Simulation summary

compound  space group  system  functional  result
MgZnSeS  P3m1  electrons  r2SCAN + spin-orbit coupling  Seebeck coefficient at 300 K (doping 1e+18 per cm³) -293 μV/K; Seebeck coefficient at 300 K (doping 1e+19 per cm³) -120 μV/K; Seebeck coefficient at 300 K (doping 1e+20 per cm³) -32 μV/K
ZrTiO4 (zirconium titanate)  I41/a  -  r2SCAN meta-GGA  strongest infrared line 583 cm-1; strongest infrared line's intensity 3290 km/mol; total infrared intensity 8758 km/mol; highest polar longitudinal frequency 839 cm-1
CaAgP  Pnma  -  r2SCAN meta-GGA  electron Frohlich coupling 0.329; electron polaron binding 11 meV; electron polaron mass 0.21 m_e; hole Frohlich coupling 0.373; hole polaron binding 12 meV; hole polaron mass 0.22 m_e
CuAu-ordered InGaP2  P-4m2  -  r2SCAN meta-GGA  rms displacement along one axis at 0 K (In) 0.039 Å; rms displacement along one axis at 0 K (Ga) 0.043 Å; rms displacement along one axis at 0 K (P) 0.048 Å